{"formula": "tetragonal BaZnAl4Si2 (barium zinc aluminum silicide)", "sg": "P4/mmm, no. 123", "xc": "GGA-PBEsol", "bulk modulus [GPa]": 53}
{"formula": "tetragonal Cs3SiB11H2", "sg": "I4mm, no. 107", "xc": "r2SCAN+rVV10", "bulk modulus [GPa]": 54}